compound & space group & functional & remark & result \\
\hline
tetragonal Ba₂HfSe₄ & I4/mmm, #139 & r2SCAN + spin-orbit coupling & The undoped crystal's own electrons and holes change the coefficient by 10 μV/K or more up to 10¹⁸ per cm³ at 600 K and up to 10¹⁹ at 900 K, and the second set's often at heavier doping and lower temperature too. Those values, of which some even have their sign reversed, hang on the gap, and on giving electrons and holes the same relaxation time. r2SCAN usually makes a gap too narrow. HSE06 gives these bands a gap of 1.12 eV & thermopower of the undoped material at 600 K assuming DOS-proportional scattering -697 μV K⁻¹; thermopower of the undoped material at 900 K assuming DOS-proportional scattering -478 μV K⁻¹ \\
tetragonal InSe₂Tl & I4/mcm, #140 & r2SCAN+rVV10 & - & high-frequency edge of the phonon DOS 235 cm-1; average phonon frequency 104 cm-1; Debye characteristic temperature from the first moment of the phonon spectrum 200 K; largest phonon band gap 29 cm-1; ZPVE 19.4 meV atom⁻¹; specific heat cv at 298 K 0.203 J/(g K) \\